DFT results

[r2SCAN+rVV10] GaN(0001) with three F for every four top Ga atoms, etch step *GaF + HCl(g) → *GaF-Cl + H (on 1 N), where Cl is shared with Ga (HCl splitting its H-Cl bond), at a site where one Ga atom starts bonded to F at 1.77, N at 1.95, N at 1.97, N at 1.97 Å, 1.05 nm² cell (remark: not checked against measurements; the polar slab has an unscreened field): adsorption energy before reaction (negative if bound) = -0.20 eV